| crystal | case | theory | remark | result |
|---|---|---|---|---|
| clean Ru(0001) surface | reaction Ru(tmm)(CO)3 → Ru(tmm)(CO)2* + CO* (Ru(tmm)(CO)3 = tricarbonyl(trimethylenemethane)ruthenium) at a full inhibitor layer of imidazole (bound by imidazole → C3H3N2* + ½ H2; 4.4 per nm²), less one molecule per cell,, 1.57 nm² supercell | rev-vdW-DF2//r²SCAN+rVV10 | not checked against measurements; the inhibitors move aside, over an unknown barrier | reaction energy with the products still adsorbed, referenced to the separated reactants -0.22 eV |
| (-111) facet of monoclinic HfO2 bearing 2.3 terminal and 2.3 bridging hydroxyl (OH) groups per square nanometer | reaction MoO2Cl2 → MoO2Cl* + Cl* at a full inhibitor layer of butanethiol (bound by BuSH + OH* → C4H9S* + H2O; 3.8 per nm²), cell footprint 1.31 nm², gas pressure set to 10 Pa | transition-state theory on rev-vdW-DF2//r²SCAN+rVV10 | not checked against measurements; from a constrained structure, not a true saddle; the top may be a constrained point on the way into the layer; the top of the way in, as none of the reaction's own was located; with estimated vibrations | log10 of the rate constant from the adsorbed state in s⁻¹ at 400 °C 7.6 |
| bare W(110) | reaction PC8H19O3* → C8H18 + PHO3* at a full inhibitor layer of octylphosphonic acid (bound by OctPO3H2 → PC8H18O3* + ½ H2; 5.4 per nm²), 1.48 nm² cell | r²SCAN+rVV10 | - | Bader charge of the reacting W atom at the transition state 0.38 e; Bader charge of the reacting C atom at the transition state -0.37 e; Bader charge of the reacting P atom at the transition state 2.85 e |
| pristine TiN(100) | reaction [C5H7O2]* + Mo(C6H6)2 → [C5H7O2]Mo(C6H6)* + C6H6 at a full inhibitor layer of acetylacetone (enol) (bound by Hacac → C5H7O2* + ½ H2; 3.4 per nm²), less one molecule per cell,, 1.78 nm² supercell | rev-vdW-DF2//r²SCAN+rVV10 | not checked against measurements; its electronic state is in doubt; the top may be a constrained point on the way into the layer | energy barrier with respect to the adsorbed state 1.42 eV |
| OH-terminated α-cristobalite SiO2(101) (single silanols, 4.9 OH/nm²) | reaction O-H* + RuCp2 → O-Ru(C5H5)* + CpH (RuCp2 = bis(cyclopentadienyl)ruthenium), 1.63 nm² supercell | r²SCAN+rVV10 | - | H–C separation at the saddle point for the bond that forms 1.13 angstrom; Ru–O separation at the saddle point for the bond that forms 2.98 angstrom; O–H separation at the saddle point for the bond that breaks 1.90 angstrom; Ru-C interatomic distance at the TS geometry (min. of 5 bonds broken in the reaction) 2.18 angstrom; longest of the 5 scissile Ru–C bond lengths in the TS geometry 2.43 angstrom; lower bound on the imaginary frequency of the transition state 182 cm-1 |
| clean Cu(111) surface | reaction [C2H3O2]* + Ru(chd)(CO)3 → [C2H3O2]Ru(chd)(CO)2* + CO (Ru(chd)(CO)3 = tricarbonyl(1,3-cyclohexadiene)ruthenium) at a full inhibitor layer of acetic acid (bound by AcOH → C2H3O2* + ½ H2; 6.7 per nm²), less one molecule per cell,, 1.48 nm² supercell | rev-vdW-DF2//r²SCAN+rVV10 | not checked against measurements | reaction energy with the products still adsorbed, referenced to the separated reactants 1.12 eV; energy of the separated products relative to the separated reactants 1.14 eV |